DFT results

amorphous In2O3, O atom (bonded to 3 In at 2.07 to 2.21 Å), defect-free, quenched sample 6 by r²SCAN with semicore states (remark: such values missed their lab check; a learned potential made the glass) → quadrupole coupling C_Q of ¹⁷O 3.29 MHz
amorphous InGaZnO_x (In/Ga/Zn molar ratio 3/1/1), O atom (bonded to 1 In, 1 Ga and 2 Zn; 2.79 Å from the defect) at an O vacancy holding one H (charge -1; as H on metal; the missing O was bonded to 3 In and 1 Ga; nearest metals Ga at 1.6 Å, In at 1.8 Å, In at 2.3 Å, In at 2.7 Å and In at 3.4 Å) by HSE06 on r²SCAN geometries (remark: such values missed their lab check; a learned potential made the glass; metals trap two of the electrons, and in HSE06 such forms are almost never as stable as charge +1) → quadrupole coupling C_Q of ¹⁷O -2.58 MHz